Simulation summary

Formula  System  Method  Remark  Result
hydroxylated bixbyite In$_{2}$O$_{3}$(111) with 3.4 bridging OH/nm²  reaction O-H* + O-InMe2* → (O)2InMe* + CH4 (later ligand exchange; following O-H* + InMe3 → O-InMe2* + CH4; the grafted In is bonded to one O and one OH of the surface), 1.78 nm² simulation cell  rev-vdW-DF2//r²SCAN+rVV10  not checked against measurements  reaction energy to infinitely separated products (best site among those sampled) 0.23 eV
rock-salt MgO with 2 Zn for Mg in 16 formula units  one quasi-random cell, stress-free, space group Fmmm, pseudocubic axes a ≤ b ≤ c, single domain at 0 K and fixed strain  DFT (PBEsol)  the same calculation in r2SCAN+rVV10 missed its lab check; r2SCAN+rVV10 misses the rise in permittivity seen in real (Be,Mg)O films  ⟨ε$_{s}$⟩ 11.4; static k-value in the a direction 11.3; static dielectric constant along b 11.4; total (ionic + electronic) dielectric constant in the c direction 11.4